First-principles data

Compound; Space group; Functional; Computed band gap [eV]
CdCu2GeSe2S2; C2; DD-r²SCANH with spin-orbit coupling; 1.14